| Formula | Symmetry | Case | Method | Remark | ω_max(Γ) [1/cm] |
|---|---|---|---|---|---|
| tetragonal CuSnP2 | #122 | - | PBEsol | without LO-TO splitting | 336 |
| rhombohedral RbInO2 | #166 | - | PET-OMAD-S (machine-learned potential) | without LO-TO splitting | 457 |
| cubic LiCu2Ge | #225 | - | PBEsol | without LO-TO splitting | 410 |
| rhombohedral La2FeSn | #160 | - | PBEsol | not the ground state; without LO-TO splitting | 196 |
| cubic Zr2MoAu | #225 | +3% biaxial strain in the (001) plane, other dimensions held | r²SCAN | without LO-TO splitting | 183 |
| rhombohedral Ga6AlBi7 | #160 | - | r²SCAN | without LO-TO splitting | 290 |
| monoclinic ordered YSi0.75Ge0.25 | #8 | - | PBEsol | without LO-TO splitting | 339 |
| trigonal NbMo3S2Se6 | #156 | - | rVV10 | without LO-TO splitting | 401 |